Calculated properties

PtPdNi2Si4 (Pm) (+2.4% biaxial strain in the (100) plane, other dimensions held) was studied in PET-OMat-S (machine-learned potential), where its strain energy equals 15.32 meV per atom and its average of the two in-plane principal stresses (tension taken as positive) equals 7.024 GPa.

Within MACE-MPA-0 (machine-learned potential), NiAl (R3̄m) (+1.6% uniaxial strain along [1-100], other dimensions held) is found to have a strain energy of 2.068 meV per atom and a uniaxial stress (+ tensile, − compressive) of 3.232 GPa.

Within PET-OMat-S (machine-learned potential), Li₂FeCuO₄ (I4̄m2) (-1.5% uniaxial strain along [001], other dimensions held) is found to have a strain energy of 1.175 meV per atom and a uniaxial stress (+ tensile, − compressive) of -2.829 GPa.

Within r2SCAN meta-GGA, VNiCu (Imm2) (+3% uniaxial strain along [001]) (remark: doubtful: it includes the strain energy of another functional's geometry) is found to have a strain energy of 6.372 meV per atom.

Within rigid-ion Morse (force field), CoZnO2 (P3m1) (+2.4% biaxial strain in the (0001) plane, other dimensions held) is found to have a strain energy of 12.43 meV per atom and an average of the two in-plane principal stresses (tension taken as positive) of 6.630 GPa.

Within DFT (PBEsol), ordered Ga₀.₅Al₁.₅O₃ (R3) (+0.75% biaxial strain in the (11-20) plane) is found to have a strain energy of 1.282 meV per atom and an average of the two in-plane principal stresses (tension taken as positive) of 3.408 GPa.

ordered In₀.₂₅Al₀.₇₅As (Amm2) (-1.5% biaxial strain in the (010) plane) was studied in SevenNet-l3i5+D3(BJ) (machine-learned potential), where its strain energy equals 3.911 meV per atom and its average of the two in-plane principal stresses (tension taken as positive) equals -1.720 GPa.

Within MACE-MPA-0 (machine-learned potential), AuGaTe₂ (P4/nmm) (+3% biaxial strain in the (001) plane) is found to have a strain energy of 15.62 meV per atom and an average of the two in-plane principal stresses (tension taken as positive) of 3.059 GPa.